Computed values

| Formula | Method | Volume [Å³ per atom] |
|---|---|---|
| CuAu-ordered Ga0.5Al0.5As | PBEsol | 22.8 |